Computed values

formula & symmetry & theory & formation energy [eV/atom] \\
\hline
Zr$_{2}$Co$_{3}$Sn$_{2}$ & Pn$\bar{3}$m & r2SCAN & -0.3 \\
Mg$_{4}$NiO$_{5}$ & Ama2 & r²SCAN+U & -2.6 \\
orthorhombic LaVO$_{3}$ & - & HSE06 & -3.3 \\
CsCdAs & P4/nmm & r²SCAN+rVV10 & -0.6 \\